DFT results

formula, space group, case, theory, remark, result
L12 Fe3Ni, Pm-3m, -, GGA-PBEsol, doubtful, volume per atom 10.5 Å³ per atom
AuLiSb, P4/nmm, "-3% equibiaxial strain in (100), other strain components zero", r²SCAN, -, avg. NN distance r_NN 2.733 Å; minimum first-shell distance around Li 2.729 Å; maximum first-shell Li–neighbour separation r_max 3.254 Å
Ga2Al2P3As, Amm2, -, GGA-PBE, without LO-TO splitting, top zone-centre optical mode 422 cm^-1
SnGeO4, P-421m, -, WC, -, theoretical minimum direct energy gap 0.578 eV
Ag3CuIn2Sn2, Pm, +0.8% biaxial strain in the (100) plane, GGA-PBE, -, theoretical E_gap 0.00 eV
Ga4InN5, Imm2, -, LDA, -, enthalpy of formation -0.66 eV atom⁻¹
Zr3HfC4, C2/m, +3% equibiaxial strain in (010), RPBE, -, "near-Fermi-level density of states (DOS, window half-width ≈ 0.2 eV) 0.150 states/eV per atom; strain energy 33.91 meV per atom; mean in-plane normal stress in the tension-positive convention 13.09 GPa"
SnGeSeTe, Pm, -, rev-vdW-DF2, -, hole conductivity effective mass (directional harmonic mean) 0.356 m_0